Simulation summary

Compound	Case	Method	Remark	Result
Ge(111), with one H on each top Ge atom	etch step Br2(g) → Br (on a further Ge and a further Ge) + Br (on a further H), with the surface's Ge-Ge and Ge-H parted, which frees HBr (the first reaction of Br2 near the Ge-Ge back bond of (*Ge)GeBr3; once the site has reacted with 2 HBr), 1.25 nm² cell	transition-state theory on r2SCAN+rVV10	this method missed its lab check on barriers; a lower path may exist; another bond may react more easily; the saddle may be that of another motion	log10 of the rate of crossing the barrier in s⁻¹ (from the gas at 1 Torr, per free site, 25 °C) -8.3; log10 of the rate of crossing the barrier in s⁻¹ (from the gas at 1 Torr, per free site, 250 °C) -4.2; log10 of the rate of crossing the barrier in s⁻¹ (from the gas at 1 Torr, per free site, 600 °C) -1.8; log10 of the rate constant of crossing the barrier in s⁻¹ (from the adsorbed state, 25 °C) -4.7; log10 of the rate constant of crossing the barrier in s⁻¹ (from the adsorbed state, 250 °C) 2.3; log10 of the rate constant of crossing the barrier in s⁻¹ (from the adsorbed state, 600 °C) 6.1
β-Si₃N₄(0001) surface with 6.0 NH₂/nm² and 6.0 NH/nm²	reaction N-Ti(NMe2)3* + N2H4 → N-Ti(NMe2)2(NHNH2)* + HNMe2 (co-reactant's ligand exchange; following N-H* + Ti(NMe2)4 → N-Ti(NMe2)3* + HNMe2; the grafted Ti is bonded to one NH of the surface), 1.50 nm² cell	transition-state theory on HSE06-D3(BJ)//r2SCAN+rVV10 with a CCSD(T) cluster correction	r2SCAN+rVV10 missed its lab check on barriers	log10 of the rate of crossing the barrier in s⁻¹ (from the gas at 1 Torr, per free site, 100 °C) -3.4; log10 of the rate of crossing the barrier in s⁻¹ (from the gas at 1 Torr, per free site, 200 °C) -2.3; log10 of the rate of crossing the barrier in s⁻¹ (from the gas at 1 Torr, per free site, 300 °C) -1.5; log10 of the rate of crossing the barrier in s⁻¹ (from the gas at 1 Torr, per free site, 400 °C) -1.0; log10 of the rate constant of crossing the barrier in s⁻¹ (from the adsorbed state, 100 °C) -0.3; log10 of the rate constant of crossing the barrier in s⁻¹ (from the adsorbed state, 200 °C) 2.5
(101) surface of α-cristobalite SiO₂ with 4.9 Q³ silanols per nm²	reaction O-Al(OMe)2* + H2O → O-Al(OH)(OMe)* + MeOH (co-reactant's ligand exchange; following O-H* + Al(OMe)3 → O-Al(OMe)2* + MeOH; the grafted Al is bonded to one O and one OH of the surface), 1.63 nm² cell	transition-state theory on HSE06-D3(BJ)//r2SCAN+rVV10 with a CCSD(T) cluster correction	r2SCAN+rVV10 missed its lab check on barriers; the products lie above the transition state	log10 of the rate of crossing the barrier in s⁻¹ (from the gas at 1 Torr, per free site, 400 °C) 4.8; log10 of the rate constant of crossing the barrier in s⁻¹ (from the adsorbed state, 100 °C) 7.3; log10 of the rate constant of crossing the barrier in s⁻¹ (from the adsorbed state, 200 °C) 8.2; log10 of the rate constant of crossing the barrier in s⁻¹ (from the adsorbed state, 300 °C) 8.8; log10 of the rate constant of crossing the barrier in s⁻¹ (from the adsorbed state, 400 °C) 9.3
stepped silicon (001)-(2×1) surface, rebonded SB edge structure, all other surface sites capped by H	reaction SiH2Br2(g) → SiH2Br* + Br* (dissociative adsorption) at two neighbouring rebonded atoms at a step's foot (bare Si and bare Si), 4.73 nm² cell	transition-state theory on HSE06-D3(BJ)//r2SCAN+rVV10	r2SCAN+rVV10 missed its lab check on barriers; a lower path may exist	log10 of the rate of crossing the barrier in s⁻¹ (from the gas at 1 Torr, per free site, 600 °C) 4.2; log10 of the rate of crossing the barrier in s⁻¹ (from the gas at 1 Torr, per free site, 800 °C) 3.7; log10 of the rate of crossing the barrier in s⁻¹ (from the gas at 1 Torr, per free site, 1000 °C) 3.4